First-principles data

Rb₂K₂Na₄Se₃S (I4mm, tetragonal)
functional: ωB97X
theoretical Eg: 7.29 eV

Mg₂BeHgZn₂S₆ (C2, monoclinic)
functional: r2SCAN
electron effective mass m*: 0.25 m_e

Co₆Zn₃Si₂Ge (Cmmm, orthorhombic)
functional: HSE06
average volume per atom: 11.0 Å3/atom

InCrO₂ (R-3m, rhombohedral), +0.5% biaxial strain in the (11-20) plane
functional: r2SCAN
lowest q = 0 optical phonon frequency ν_opt (minus sign if imaginary): 67.39 cm⁻¹

MgLaZn2In (F222)
functional: r2SCAN+SOC
N(E) within ~0.4 eV of EF: 0.524 states/eV per atom

CaNi₂PtAl₂ (Cmmm, orthorhombic)
functional: GAM
B0: 111 GPa

HfMo₃N₄ (I4/mmm, tetragonal)
functional: HSE06
average volume per atom: 10.3 Å3/atom

BaAuAlGe₂ (I4mm, tetragonal)
functional: PBEsol
lowest q = 0 optical phonon frequency ν_opt (minus sign if imaginary): 78.48 cm⁻¹
phonon contribution to the basal-plane electrical resistivity at 300 K: 12.21 micro-ohm cm
phonon-limited electrical resistivity ρc at 300 K: 23.60 micro-ohm cm
electron-phonon coupling strength λ: 0.370
electronic MFP λe (T = 300 K): 11.02 nm

LaAuAl₅ (P4/mmm, tetragonal)
functional: PBEsol
ΔEf: -0.34 eV per atom

NaAg₃ZrS₄ (P-43m, cubic)
functional: ωB97X
theoretical Eg: 6.84 eV

Sr₂Pb₄Sb₃As (Cm, monoclinic)
functional: r2SCAN
density ρ: 6.987 g/cm³
average nearest-neighbour interatomic distance: 3.022 Å
cell parameter a: 19.57 Å
lattice parameter b: 4.523 Å
c-axis length: 7.827 Å
cell angle beta (conventional cell): 97.71 deg

Ba₂Au₂Sn (Immm, orthorhombic), +1.5% biaxial strain in the (100) plane
functional: MACE-MPA-0 (machine-learned potential)
strain energy per atom: 2.323 meV atom⁻¹
average of the two in-plane principal stresses (tension taken as positive): 0.776 GPa